1. cubic silver oxide [No. 224]: DFT-PBEsol (remark: doubtful: the cell is unstable against strain in DFT) elastic constant C11 88.76 GPa, elastic constant C12 86.84 GPa, elastic constant C44 -2.27 GPa
2. TaRuCN [No. 160]: SevenNet-l3i5 (machine-learned potential) elastic constant C11 242.2 GPa, elastic constant C12 176.7 GPa, elastic constant C13 79.99 GPa, elastic constant C33 108.1 GPa, elastic constant C44 -53.45 GPa
3. KLiTaNbO6 [R3]: DFT-PBEsol (remark: doubtful: the cell is unstable against strain in DFT) elastic constant C11 142.6 GPa, elastic constant C12 15.59 GPa, elastic constant C13 21.48 GPa, elastic constant C33 188.2 GPa, elastic constant C44 -62.67 GPa
4. AgNa₇O₄ [No. 166]: WC elastic constant C11 51.35 GPa, elastic constant C12 32.31 GPa, elastic constant C13 27.78 GPa, elastic constant C33 50.28 GPa, elastic constant C44 1.55 GPa
5. Ti [Im-3m]: DFT (LDA) (remark: doubtful: the cell is unstable against strain in DFT) elastic constant C11 114.7 GPa, elastic constant C12 125.3 GPa, elastic constant C44 37.54 GPa
6. FeSi-type ruthenium monosilicide: DFT-PBE (remark: doubtful) elastic constant C11 294.1 GPa, elastic constant C12 164.8 GPa, Poisson's ratio (Voigt–Reuss–Hill average) 0.292, polycrystalline longitudinal sound velocity 6.506 km/s
7. Ga2TeS [R-3m]: PET-OMat-S (machine-learned potential) elastic constant C11 66.83 GPa, elastic constant C12 42.19 GPa, elastic constant C13 43.70 GPa, elastic constant C33 68.89 GPa, elastic constant C44 9.95 GPa
8. carbon [No. 166]: rev-vdW-DF2 (remark: doubtful: the cell is unstable against strain in DFT) elastic constant C11 1034 GPa, elastic constant C12 179.6 GPa, elastic constant C13 -5.32 GPa, elastic constant C33 41.24 GPa, elastic constant C44 -65.11 GPa
9. D022 MoAl₃: SevenNet-l3i5 (machine-learned potential) elastic constant C11 174.4 GPa, elastic constant C12 176.7 GPa, elastic constant C13 92.93 GPa, elastic constant C33 197.7 GPa, elastic constant C44 56.42 GPa
10. bcc gold: PET-MAD-S 1.6 (machine-learned potential) elastic constant C11 107.0 GPa, elastic constant C12 124.8 GPa, elastic constant C44 51.38 GPa
11. FePtNi [No. 107]: PET-OMat-S (machine-learned potential) elastic constant C11 159.1 GPa, elastic constant C12 235.9 GPa, elastic constant C13 173.4 GPa, elastic constant C33 236.0 GPa, elastic constant C44 102.7 GPa
12. Hf₂NbTiO₈ [No. 111]: MACE-MPA-0 (machine-learned potential) elastic constant C11 314.2 GPa, elastic constant C12 191.1 GPa, elastic constant C13 134.1 GPa, elastic constant C33 438.8 GPa, elastic constant C44 -85.97 GPa
13. rock-salt HfN [Fm-3m]: DFT-PBEsol (remark: doubtful) elastic constant C11 657.0 GPa [measured: C11 679 GPa (rock salt)]
14. Au₅HI₄ [No. 139]: rVV10 (remark: doubtful: the cell is unstable against strain in DFT) elastic constant C11 15.79 GPa, elastic constant C12 18.42 GPa, elastic constant C13 21.33 GPa, elastic constant C33 65.23 GPa, elastic constant C44 -8.23 GPa
15. IrNiSi₂ [No. 99]: DFT-PBEsol (remark: doubtful: the cell is unstable against strain in DFT) elastic constant C11 182.6 GPa, elastic constant C12 264.5 GPa, elastic constant C13 164.2 GPa, elastic constant C33 416.4 GPa, elastic constant C44 118.7 GPa
16. Fe₂CoPt [No. 160]: PET-OMat-S (machine-learned potential) elastic constant C11 268.8 GPa, elastic constant C12 136.5 GPa, elastic constant C13 138.1 GPa, elastic constant C33 283.2 GPa, elastic constant C44 -35.58 GPa
17. MnPtAlSn [F-43m]: PET-OMat-S (machine-learned potential) elastic constant C11 61.45 GPa, elastic constant C12 108.1 GPa, elastic constant C44 25.29 GPa
18. LiAgB₂C₂ [No. 164]: MACE-MPA-0 (machine-learned potential) elastic constant C11 410.1 GPa, elastic constant C12 117.5 GPa, elastic constant C13 21.85 GPa, elastic constant C33 64.62 GPa, elastic constant C44 -13.18 GPa
19. TiNi₂Au [No. 225]: DFT-PBEsol (remark: doubtful: the cell is unstable against strain in DFT) elastic constant C11 168.0 GPa, elastic constant C12 214.3 GPa, elastic constant C44 77.06 GPa
20. Co₃Fe₂Ni₅ [No. 123]: MEAM (force field) elastic constant C11 116.4 GPa, elastic constant C12 237.9 GPa, elastic constant C13 166.4 GPa, elastic constant C33 252.5 GPa, elastic constant C44 105.2 GPa
21. sodium oxide [No. 224]: DFT-PBEsol elastic constant C11 27.10 GPa, elastic constant C12 31.87 GPa, elastic constant C44 14.48 GPa
22. TiRuNiPt [P4mm]: PET-OMat-S (machine-learned potential) elastic constant C11 198.3 GPa, elastic constant C12 213.8 GPa, elastic constant C13 191.9 GPa, elastic constant C33 260.2 GPa, elastic constant C44 89.89 GPa
23. RuSi₂ [No. 225]: CHGNet 0.3.0 (machine-learned potential) (remark: doubtful: the cell is unstable against strain in DFT) elastic constant C11 157.7 GPa, elastic constant C12 173.2 GPa, elastic constant C44 7.24 GPa
24. tetragonal LaOF [P4/nmm]: PBEsol+SOC (remark: doubtful: the cell is unstable against strain in DFT) elastic constant C11 140.9 GPa, elastic constant C12 23.75 GPa, elastic constant C13 71.39 GPa, elastic constant C33 176.1 GPa, elastic constant C44 -8.44 GPa
25. hafnium germanate [No. 115]: DFT-PBE (remark: doubtful: the cell is unstable against strain in DFT) elastic constant C11 238.2 GPa, elastic constant C12 252.5 GPa, elastic constant C13 72.17 GPa, elastic constant C33 175.4 GPa, elastic constant C44 -2638 GPa
26. bcc indium: SevenNet-0 (machine-learned potential) elastic constant C11 25.70 GPa, elastic constant C12 30.58 GPa, elastic constant C44 0.66 GPa
27. VMoSe₅ [No. 107]: PET-MAD-S 1.6 (machine-learned potential) elastic constant C11 77.23 GPa, elastic constant C12 81.08 GPa, elastic constant C13 26.58 GPa, elastic constant C33 57.90 GPa, elastic constant C44 10.17 GPa
28. nickel: DFT-PBE elastic constant C11 278.1 GPa, elastic constant C12 157.7 GPa, elastic constant C44 131.0 GPa [measured: C11 246.5 GPa (single crystal, 293 K, adiabatic), C12 147.3 GPa (cubic, single crystal, 298 K), C44 124.7 GPa (fcc)]
29. NaTaSe3 [R3c]: DFT-PBEsol (remark: doubtful: the cell is unstable against strain in DFT) elastic constant C11 67.52 GPa, elastic constant C12 63.01 GPa, elastic constant C13 38.99 GPa, elastic constant C33 64.98 GPa, elastic constant C44 -23.42 GPa
30. AuScGa₂ [No. 225]: DFT-PBE (remark: doubtful: the cell is unstable against strain in DFT) elastic constant C11 115.0 GPa, elastic constant C12 69.94 GPa, elastic constant C44 -6.43 GPa
31. La₄InSnPb₄ [No. 83]: SevenNet-0 (machine-learned potential) (remark: doubtful: the cell is unstable against strain in DFT) elastic constant C11 1.59 GPa, elastic constant C12 96.91 GPa, elastic constant C13 45.78 GPa, elastic constant C33 71.92 GPa, elastic constant C44 17.60 GPa
32. Ni₂PdSn [No. 216]: MACE-MPA-0 (machine-learned potential) elastic constant C11 135.3 GPa, elastic constant C12 161.8 GPa, elastic constant C44 66.59 GPa